DFT results

PET-OMat-S (machine-learned potential) predicts that Ti<sub>3</sub>HfCN<sub>3</sub> (space group Amm2, #38) has a Voigt–Reuss–Hill shear modulus of 161.1 GPa and a Young's modulus (Voigt–Reuss–Hill average) of 398.4 GPa.